Simulation summary

* PdP₂ in Pa3̄, #205, silver atom occupying a palladium lattice site, x_Ag = 25%: AM05 calculated HOMO-LUMO gap 0.000 eV
* FrLiZnPo2 in I-4m2: SG4 conduction-band effective mass 0.06 m₀
* MnCo5Ga4 in P4/mmm, (110) surface, 4.0 Å film: PBEsol average nearest-neighbour interatomic distance 2.438 angstrom, film thickness measured between the outermost atomic centers 2.665 angstrom, minimum nearest-neighbour distance 2.366 angstrom
* WZn6 in Fm-3m, neutral W vacancy, 28-atom cell: r2SCAN mean outward NN displacement Δr around the defect -0.002 angstrom, maximum change in position of a host atom 0.014 angstrom
* NaBiTi₂O₆ in P4mm, #99, germanium atom occupying a bismuth lattice site, 1 in every 4 substituted: r2SCAN total magnetic moment per cell 1 μB, maximum local spin moment 0.199 μB
* Pd6AuIn5 in Immm, (001) surface, 20.5 Å film: PBEsol surface formation energy 1.0 J/m^2
* Hf2GaC in R-3m, (11-20) surface, 9.8 Å film: r2SCAN+SOC density of states N(E) averaged over approximately EF ± 0.2 eV 0.524 states/eV per atom
* YFeF₆, cobalt atom occupying an iron lattice site in a sheet, x_Co = 25%: r2SCAN+rVV10 total magnetic moment per cell 19 μB, maximum local spin moment 4.184 μB